DFT results

* CuC<sub>5</sub>N<sub>3</sub>H<sub>4</sub>S (P2<sub>1</sub>, No. 4), +1% biaxial strain in the (001) plane: PBE+D3(BJ) strain-induced change in total energy 0.168 meV atom⁻¹, average in-plane stress (tensile positive) 0.386 GPa
* AuCuSn<sub>2</sub> (P-6m2, No. 187), -2% uniaxial strain along [1-100]: PET-OMat-S (machine-learned potential) strain-induced change in total energy 1.318 meV atom⁻¹, σ (uniaxial, tension positive) -0.973 GPa
* B2 LuAu (Pm-3m), +3% biaxial strain in the (001) plane: WC (remark: doubtful) strain-induced change in total energy 9.171 meV atom⁻¹
* tetragonal PbTiO3 (P4mm), +3.6% biaxial strain in the (100) plane, other dimensions held: hybrid DFT (HSE06) (remark: doubtful: it includes the strain energy of another functional's geometry) strain-induced change in total energy 10.09 meV atom⁻¹
* HfTiTa2Si8 (Pm), -3.6% biaxial strain in the (001) plane, other dimensions held: PET-OMAD-S (machine-learned potential) strain-induced change in total energy 51.18 meV atom⁻¹, average in-plane stress (tensile positive) -16.98 GPa
* ordered Hf<sub>0.25</sub>Ti<sub>0.75</sub>O<sub>2</sub> (P2, No. 3), +1% uniaxial strain along [001]: DFT (PBEsol) strain-induced change in total energy 0.776 meV atom⁻¹, σ (uniaxial, tension positive) 2.493 GPa
* Al<sub>3</sub>As<sub>2</sub>Sb (P3m1, No. 156), -1.5% biaxial strain in the (11-20) plane: DFT (PBE) strain-induced change in total energy 4.651 meV atom⁻¹, average in-plane stress (tensile positive) -1.940 GPa
* ordered CoGe<sub>0.25</sub>Si<sub>0.75</sub> (R3, No. 146), +3% biaxial strain in the (10-10) plane: GFN1-xTB (tight binding) strain-induced change in total energy 16.81 meV atom⁻¹, average in-plane stress (tensile positive) 7.253 GPa
* YAl2GaN4 (Cmmm), +4.5% biaxial strain in the (010) plane: PET-OMAD-S (machine-learned potential) strain-induced change in total energy 27.27 meV atom⁻¹, average in-plane stress (tensile positive) 8.636 GPa
* ordered GaP<sub>0.5</sub>As<sub>0.5</sub> (Pmn2<sub>1</sub>, No. 31), +1% biaxial strain in the (001) plane: DFT (PBEsol) strain-induced change in total energy 1.573 meV atom⁻¹, average in-plane stress (tensile positive) 1.218 GPa
* Ca<sub>3</sub>Pb (Pm-3m, No. 221), -1% biaxial strain in the (110) plane: DFT (r2SCAN) strain-induced change in total energy 1.695 meV atom⁻¹, average in-plane stress (tensile positive) -0.792 GPa
* ordered CuIn<sub>0.5</sub>Al<sub>0.5</sub>O<sub>2</sub> (Imm2, No. 44), -2% biaxial strain in the (100) plane: SevenNet-l3i5+D3(BJ) (machine-learned potential) strain-induced change in total energy 11.44 meV atom⁻¹, average in-plane stress (tensile positive) -7.868 GPa
* NaYbS<sub>2</sub> (R-3m, No. 166), +2% uniaxial strain along [0001]: DFT (r2SCAN) (remark: 4f levels left out) strain-induced change in total energy 1.827 meV atom⁻¹, σ (uniaxial, tension positive) 1.360 GPa
* NbSe<sub>2</sub> (niobium diselenide), freestanding sheet, +2.4% biaxial strain in its plane: MACE-MPA-0 (machine-learned potential) strain-induced change in total energy 11.83 meV atom⁻¹, mean in-plane stress (σ<sub>xx</sub> + σ<sub>yy</sub>)/2 (negative in compression) 2.260 N/m
* La<sub>3</sub>YO<sub>6</sub> (R-3, No. 148), -1% biaxial strain in the (0001) plane: DFT (PBE) strain-induced change in total energy 1.811 meV atom⁻¹, average in-plane stress (tensile positive) -1.553 GPa
* GeSSe (Cc), -3% uniaxial strain along [001]: DFT (PBEsol) strain-induced change in total energy 2.771 meV atom⁻¹, σ (uniaxial, tension positive) -1.129 GPa